{"compound": "BaRuO4F", "space_group": "C2/m", "system": "Os_Ru, site fraction 1/4", "method": "HSE06", "remark": "doubtful: the cells may be in different spin or electronic states, so their differences needn't come from the stated change", "theoretical width of the largest electronic gap close to E_F [eV]": 1.977, "theoretical HOMO-LUMO energy gap ΔE_HL [eV]": 0.835}